Simulation summary

formula & symmetry & functional & remark & bulk-to-shear modulus ratio & longitudinal wave velocity [km/s] & shear sound velocity [km/s] & average speed of sound [km/s] & Debye temperature T$_{D}$ [K] & minimum lattice thermal conductivity [W/(m·K)] \\
\hline
AlCr5Se8 & F-43m & r²SCAN & - & 2.37 & 4.86 & 2.53 & 2.83 & 304 & 0.72 \\
TiMnAl & Amm2, orthorhombic & r²SCAN & metallic, and in good metals electrons carry most of the heat & 1.14 & 6.65 & 4.22 & 4.65 & 559 & 1.4 \\
Sr$_{2}$InGa & P2$_{1}$/m, monoclinic & r²SCAN & metallic, and in good metals electrons carry most of the heat & 1.45 & 3.58 & 2.14 & 2.37 & 219 & 0.42 \\
Ti$_{2}$ZnN & Cmcm, orthorhombic & r²SCAN & metallic, and in good metals electrons carry most of the heat & 1.48 & 7.36 & 4.39 & 4.86 & 622 & 1.7 \\